strontium lanthanum rhodium antimonide Sr2LaRh4Sb3 in P-4m2, no. 115 | r2SCAN | d(log moment)/d(log volume): 2.63 | bulk modulus B: 92.0 GPa
Rb3Li2GaMo4O16 in I-42d, no. 122 | r2SCAN | calculated E_g: 4.54 eV
Li3PS4 in Pmn21, no. 31 | HSE06 | calculated smallest valence-to-conduction band separation at the same k-point: 3.93 eV | calculated E_gap with SO coupling: 3.93 eV
Sc-Au-Ga compound Sc2Au8Ga in Immm, no. 71 | r2SCAN | 400–700 nm absorption cross section per volume of a sphere in water in the small-particle limit: 19 μm²/μm³ | 700–1350 nm absorption cross section per volume of a sphere in water in the small-particle limit: 4.1 μm²/μm³
LiSrTa2O6F in Imma, no. 74 | r²SCAN+SOC | bandgap (r2SCAN, SOC included): 4.14 eV
Sr-Ir-Pd-In compound Sr2IrPdIn4 in Amm2, no. 38 | r2SCAN | total DOS at the Fermi energy calculated with SOC: 0.43 per eV per atom
C17H16HgO2S2 in P21 | r²SCAN+rVV10 | conduction-band effective mass: 5.70 mₑ
Cu6AlO8Cl in R-3m, no. 166 | HSE06 | calculated E_g (one spin channel): 2.99 eV
Pd4AuIn3 in P4/mmm | r2SCAN | Pd 4d contribution to N(E_F) in states per eV per Pd atom: 0.25 | Au 5d contribution to N(E_F) in states per eV per Au atom: 0.11 | In 5s contribution to N(E_F) in states per eV per In atom: 0.073 | In 5p contribution to N(E_F) in states per eV per In atom: 0.37
Sr2Pd6BAs in R-3m, no. 166 | r2SCAN | average QTAIM charge of Sr: 1.41 e | average QTAIM charge of Pd: -0.42 e | average QTAIM charge of B: 0.15 e | average QTAIM charge of As: -0.44 e
Co-Ni-Pt compound Co2NiPt3 in Cmmm, no. 65 | r2SCAN | total DOS at the Fermi energy calculated with SOC: 0.78 per eV per atom | cohesive energy E_c including the spin-orbit interaction: 5.01 eV/atom
Ag2SnTeS2 in Imm2, no. 44 | HSE06 | calculated smallest valence-to-conduction band separation at the same k-point: 0.94 eV | calculated E_gap with SO coupling: 0.93 eV | calculated lowest direct bandgap including spin-orbit interaction: 0.93 eV
Tl2Ce2MnSe6 in C2/m | r²SCAN+rVV10 | density of states effective mass for electrons: 20 mₑ | effective density of states in the conduction band at 300 K: 2.3e+21 per cm³ | energy offset of the next same-spin conduction band: 0.00 eV | spin splitting between the conduction band edges: 0.12 eV | hole effective mass m_p*: 3.0 mₑ | density-of-states mass m_d* for holes: 4.5 mₑ
lithium radium iron fluoride LiRaFeF6 in P312, no. 149 | r²SCAN+U shifted to the HSE06 gap | ordinary refractive index at 589 nm: 1.50 | refractive index along the c axis at 589 nm: 1.51
GdMgCuAs2 in P3m1 | r2SCAN | VB1–VB2 splitting in the spin channel of the VBM: 0.00 eV
Li3Ca2NbO6 in C2/m | r²SCAN shifted to the HSE06 gap | energy at which direct absorption first reaches 1 per micrometre: 5.64 eV | calculated offset of the absorption onset above the band gap: 0.22 eV | energy at which direct absorption first reaches 10 per micrometre: 5.74 eV | direct optical absorption coefficient α at λ = 589 nm: 0.00 per μm | ideal solar cell efficiency for a 0.5 μm thick absorber with direct absorption only: 0.0 %